Simulation summary

When AgHg2BS4 in Pmn2_1, no. 31 is calculated with BEEF-vdW, the calculated band-gap energy is 0.61 eV.